| crystal | symmetry | case | functional | remark | result |
|---|---|---|---|---|---|
| SiC | P63mc | P on Si's site at the C core of the Frank partial of vacancy type, 4H polytype, Burgers vector 1/4[0001], line along ⟨11-20⟩, fault plane (0001), lowest core structure found, one defect per 12.3 Å of line | HSE06 on r²SCAN geometries | not checked against measurements | thermodynamically stable defect charge state at the core, midgap Fermi level 1 e; equilibrium charge state q in the bulk for E_F = E_VBM + E_g/2 1 e |
| an extra Mg atom in amorphous SnO2 | - | Fermi level at mid-gap | r²SCAN+rVV10 on r²SCAN geometries | not checked against measurements; a learned potential made the glass | most stable charge state 2 e |
| an extra Ag atom in amorphous Ta2O5 | - | Fermi level at mid-gap | r²SCAN+rVV10 on r²SCAN geometries | not checked against measurements; a learned potential made the glass | most stable charge state 1 e |
| extra Mn atom in fluorosilicate glass (SiOF) with 7% F | - | E_F at midgap | PBEsol on r²SCAN geometries | not checked against measurements; the glass is a bond-switching model; no lower charge was tried | most stable charge state 0.00 e |
| gallium arsenide (GaAs) | F-43m | Ga-on-As antisite at the Ga core of a Lomer dislocation, Burgers vector 1/2⟨110⟩, line along ⟨110⟩, glide plane (001), core structure: 5/7 ring, one defect per 16.0 Å of line | HSE06 on r²SCAN geometries | not checked against measurements; the crystal between the cell's cores is strongly sheared | most stable charge state at the dislocation core with the Fermi level 47% of the way up the gap 0.00 e; most stable charge state in the bulk with the Fermi level 47% of the way up the gap -1 e; core-site defect level (+2/0) above bulk E_v 0.34 eV; core-site defect level (0/-1) above bulk E_v 0.64 eV; Fermi level above the bulk VBM at which the defect in the bulk changes between charge states +1 and 0 0.13 eV; Fermi level above the bulk VBM at which the defect in the bulk changes between charge states 0 and -1 0.33 eV |
| germanium (Ge) | Fd-3m | substitutional Au on the Ge site at the 30° Shockley partial dislocation, Burgers vector 1/6⟨112⟩, line along ⟨110⟩, glide plane (111), core structure: glide set, with its core atoms paired along the line, one defect per 16.1 Å of line | HSE06 on r²SCAN geometries | not checked against measurements; an electronic state is unsure | thermodynamically stable defect charge state at the core, midgap Fermi level -1 e; equilibrium charge state q in the bulk for E_F = E_VBM + E_g/2 -1 e; Fermi level above the bulk VBM at which the defect in the bulk changes between charge states +1 and 0 0.11 eV; Fermi level above the bulk VBM at which the defect in the bulk changes between charge states 0 and -1 0.22 eV; Fermi level above the bulk VBM at which the defect in the bulk changes between charge states -1 and -2 0.61 eV; Fermi level above the bulk VBM at which the defect in the bulk changes between charge states -2 and -3 0.77 eV |
| interstitial Ir atom in a-SiOₓ (x = 1.5) | - | E_F at midgap | PBEsol on r²SCAN geometries | not checked against measurements; the glass is a bond-switching model; no lower charge was tried | most stable charge state -1 e |
| gallium nitride (GaN) | P63mc | copper on the gallium sublattice at a threading edge dislocation with b = 1/3⟨11-20⟩, Burgers vector 1/3⟨11-20⟩, line along [0001], glide plane (1-100), core structure: 8 ring, one defect per 10.4 Å of line | HSE06 on r²SCAN geometries | not checked against measurements | thermodynamically stable defect charge state at the core, midgap Fermi level -1 e; equilibrium charge state q in the bulk for E_F = E_VBM + E_g/2 -1 e; core-site defect level (0/-1) above bulk E_v 1.27 eV; core-site defect level (-1/-2) above bulk E_v 2.54 eV; Fermi level above the bulk VBM at which the defect in the bulk changes between charge states +1 and 0 0.30 eV; Fermi level above the bulk VBM at which the defect in the bulk changes between charge states 0 and -1 0.99 eV |
| gallium antimonide (GaSb) | F-43m | Fe_Ga substitutional defect at a 30° Shockley partial with Sb core, Burgers vector 1/6⟨112⟩, line along ⟨110⟩, glide plane (111), core structure: glide set, with its core atoms paired along the line, one defect per 17.3 Å of line | DFT (r2SCAN) | not checked against measurements | thermodynamically stable defect charge state at the core, midgap Fermi level -1 e; equilibrium charge state q in the bulk for E_F = E_VBM + E_g/2 -1 e; Fermi level above the bulk VBM at which the defect in the bulk changes between charge states 0 and -1 0.12 eV |
| zinc oxide (ZnO) | P63mc | interstitial sodium at an undissociated basal-plane screw dislocation, Burgers vector 1/3⟨11-20⟩, line along ⟨11-20⟩, core structure: shuffle set, in the middle of a six-membered ring, one defect per 12.9 Å of line | HSE06 on r²SCAN geometries | not checked against measurements | thermodynamically stable defect charge state at the core, midgap Fermi level 1 e; equilibrium charge state q in the bulk for E_F = E_VBM + E_g/2 1 e |
| interstitially incorporated Zn in amorphous Ta3N5 | - | E_F at midgap | DD-PBE0 on r²SCAN geometries | not checked against measurements; a learned potential made the glass | most stable charge state 2 e |
| interstitially incorporated Zr in amorphous HfO2 | - | E_F at midgap | DFT (r2SCAN) | not checked against measurements; a learned potential made the glass | most stable charge state 4 e |